Calculated properties

| Crystal | Space group | Case | Functional | Remark | Result |
|---|---|---|---|---|---|
| Ge<sub>4</sub>Te<sub>3</sub>Se | R3m, no. 160 | - | r²SCAN+rVV10 | - | pressure dependence ∂ν<sub>i</sub>/∂P of the highest-frequency vibration -3.1 cm-1/GPa; Gruneisen parameter of the highest phonon mode -0.61; min. Grüneisen γ (modes ≥ 50 cm-1) -1.5; modulus of volume elasticity 35 GPa |
| intermetallic CuInSn | F-43m, no. 216 | - | r2SCAN | - | root-mean-square Fermi velocity 1.18 ×10⁶ m/s; logarithmic average phonon frequency ω<sub>log</sub> 11 meV; Allen–Dynes root-mean-square phonon frequency ω<sub>2</sub> 13 meV; product λ⟨ω²⟩ of electron-phonon coupling strength and mean-square phonon energy 67 meV²; λ-weighted median phonon energy 12 meV; high-energy cut-off of the phonon spectrum 21 meV |
| SrCdAsH | P6<sub>3</sub>mc, no. 186 | 300 K | r2SCAN | - | percentage ratio of third-order to harmonic forces under classical thermal sampling 23; 100 × τ<sub>4ph</sub>⁻¹/τ<sub>total</sub>⁻¹ for heat-carrying modes 7; 100 × κ<sub>C</sub>/(κ<sub>P</sub> + κ<sub>C</sub>) 2 |
| aluminum orthophosphate (AlPO<sub>4</sub>) | P2<sub>1</sub>, no. 4 | - | r2SCAN | signs depend on the cell's orientation | ionic Pockels coefficient r12 0.14 pm/V; ionic Pockels coefficient r41 -0.06 pm/V; ionic Pockels coefficient r52 -0.03 pm/V; ionic Pockels coefficient r63 -0.01 pm/V; ionic Pockels coefficient r43 0.03 pm/V; ionic Pockels coefficient r61 -0.01 pm/V |
| Ag<sub>2</sub>HgSiTeS<sub>3</sub> | Cm, no. 8 | - | r²SCAN+SOC | The undoped crystal's own electrons and holes change the coefficient by 10 μV/K or more up to 10¹⁸ per cm³ at 600 K and up to 10¹⁹ at 900 K, and the second set's often at heavier doping and lower temperature too. Those values, of which some even have their sign reversed, hang on the gap, and on giving electrons and holes the same relaxation time. r2SCAN usually makes a gap too narrow. HSE06 gives these bands a gap of 1.09 eV | electrical conductivity per relaxation time σ/τ of the undoped material in its most conductive direction at 300 K 4.4e-05 ×10¹⁸ per Ω m s; electrical conductivity per relaxation time σ/τ of the undoped material in its most conductive direction at 600 K 0.028 ×10¹⁸ per Ω m s; electrical conductivity per relaxation time σ/τ of the undoped material in its most conductive direction at 900 K 0.31 ×10¹⁸ per Ω m s; second-highest principal conductivity over scattering time at 300 K without doping 3.5e-05 ×10¹⁸ per Ω m s; second-highest principal conductivity over scattering time at 600 K without doping 0.022 ×10¹⁸ per Ω m s; second-highest principal conductivity over scattering time at 900 K without doping 0.24 ×10¹⁸ per Ω m s |
| BaCa2In6O12 | P-6 | - | r2SCAN | - | u<sub>rms</sub> of Ba along c at 298 K 0.084 angstrom; Ba RMS displacement ⊥ c at 298 K 0.095 angstrom; u<sub>rms</sub> of Ca along c at 298 K 0.071 angstrom; Ca RMS displacement ⊥ c at 298 K 0.082 angstrom; u<sub>rms</sub> of In along c at 298 K 0.061 angstrom; In RMS displacement ⊥ c at 298 K 0.066 angstrom |
| scandium tungsten fluoride (ScWF<sub>6</sub>) | R-3, no. 148 | 300 K | r²SCAN+U | - | lattice thermal conductivity along the a axis 3.7 W/(m K); κ<sub>lat</sub> (b axis) 3.7 W/(m K); κ<sub>L</sub>,c 5.2 W/(m K) |
| YBi2O4Cl | P4/mmm | electrons | HSE06+SOC | - | peak thermoelectric power factor per relaxation time at 300 K 2.4 ×10¹⁰ W/(m K² s); peak thermoelectric power factor per relaxation time at 600 K 6.7 ×10¹⁰ W/(m K² s); peak thermoelectric power factor per relaxation time at 900 K 12 ×10¹⁰ W/(m K² s) |
| rutile titania | P4<sub>2</sub>/mnm, no. 136 | electron transport | HSE06+SOC | - | thermopower at 600 K for a doping level of 1e+18 cm⁻³ -810 μV/K; thermopower at 600 K for a doping level of 1e+19 cm⁻³ -611 μV/K; thermopower at 600 K for a doping level of 1e+20 cm⁻³ -414 μV/K; thermopower at 600 K for a doping level of 1e+21 cm⁻³ -223 μV/K |
| intermetallic BaSr<sub>2</sub>Bi<sub>2</sub> | P-3m1, no. 164 | - | r²SCAN+rVV10 | - | phonon free energy at 50 K 13 meV atom⁻¹; phonon free energy at 100 K 3 meV atom⁻¹; phonon free energy at 200 K -33 meV atom⁻¹; phonon free energy at 298 K -81 meV atom⁻¹; phonon free energy at 600 K -272 meV atom⁻¹; phonon free energy at 1000 K -585 meV atom⁻¹ |
| barium scandium fluoride (Ba<sub>3</sub>Sc<sub>2</sub>F<sub>12</sub>) | P4/mbm, no. 127 | electron transport | HSE06+SOC | The electrons are so heavy that they may hop rather than move in bands, which the calculation assumes | thermopower at 600 K for a doping level of 1e+18 cm⁻³ -779 μV/K; thermopower at 600 K for a doping level of 1e+19 cm⁻³ -580 μV/K; thermopower at 600 K for a doping level of 1e+20 cm⁻³ -383 μV/K; thermopower at 600 K for a doping level of 1e+21 cm⁻³ -190 μV/K |
| HPC-bismuth trioxide | - | - | r2SCAN | has imaginary modes; without LO-TO splitting | highest Γ-point phonon frequency 547 cm^-1 |